Calculated properties

crystal; space group; case; functional; remark; result
Li2Er2B2SeO10; P2_1/c; -; Meep, on r2SCAN with the gap of HSE06; -; "wire-grid polarisation extinction ratio for 193 nm light 4.7 dB; WGP transmittance at 193 nm 72 %"
Ba2PbBi2; Immm; -; Meep, on r2SCAN; -; "wire-grid polarisation extinction ratio for 193 nm light 8.8 dB; WGP transmittance at 193 nm 24 %"
dysprosium aluminate perovskite; -; -; Meep, on r2SCAN with the gap of HSE06; -; "wire-grid polarisation extinction ratio for 193 nm light 0.2 dB; WGP transmittance at 193 nm 96 %"
warwickite MgGaO(BO3); -; -; Meep, on r2SCAN with the gap of HSE06; -; "wire-grid polarisation extinction ratio for 193 nm light 1.1 dB; WGP transmittance at 193 nm 90 %"
GdZnGa3; Pm-3m; -; Meep, on r2SCAN+rVV10; -; "wire-grid polarisation extinction ratio for 193 nm light 10.4 dB; WGP transmittance at 193 nm 29 %"
Li4CaZn2; R-3m; gap: HSE06, wavelength: 193, period: 100, width: 30, height: 150; an index that was given by hand; with an index that was given by hand; "wire-grid polarisation extinction ratio for 193 nm light -4.9 dB; WGP transmittance at 193 nm 7 %; film n at 193 nm 0.53; k_film(193 nm) 1.05"
CuAl; Pm-3m; -; Meep, on r2SCAN; -; "wire-grid polarisation extinction ratio for 193 nm light 12.6 dB; WGP transmittance at 193 nm 28 %"
Ag3TiSe4; P-43m; -; Meep, on r2SCAN; -; "wire-grid polarisation extinction ratio for 193 nm light 22.7 dB; WGP transmittance at 193 nm 32 %"
Ni2Ga2Si; P-3m1; gap: HSE06, wavelength: 193, period: 100, width: 30, height: 150; Meep, on r2SCAN; -; "wire-grid polarisation extinction ratio for 193 nm light 20.4 dB; WGP transmittance at 193 nm 32 %"
DyMg5Bi4; P-3m1; -; Meep, on r2SCAN; -; "wire-grid polarisation extinction ratio for 193 nm light 9.2 dB; WGP transmittance at 193 nm 28 %"
calcium bismuthide; P-3m1; -; Meep, on r2SCAN with the gap of HSE06; -; "wire-grid polarisation extinction ratio for 193 nm light 6.8 dB; WGP transmittance at 193 nm 22 %"
AsTeSe3; P2_1/m; -; Meep, on r2SCAN+rVV10; -; "wire-grid polarisation extinction ratio for 193 nm light 8.7 dB; WGP transmittance at 193 nm 21 %"